Crystal  Case  Functional  Remark  Isotropic ¹⁴N hyperfine coupling a [MHz]  Axial ¹⁴N hyperfine coupling b (A∥ = a + 2b) [MHz]
aluminum nitride  H$_\text{i}$–Mg$_\text{Al}$, charge -1, spin 1/2, about Cs symmetry, nucleus: N with 3 Al at 1.84 to 1.87 Å, 1 Mg at 2.04 Å and 1 H at 2.07 Å, 2.07 Å from the atom with the most spin, mean of 2 alike  r2SCAN on HSE06 geometries  this charge is never the stable one; in a test radical the isotropic part was over 25% off the all-electron value  21.9  5.23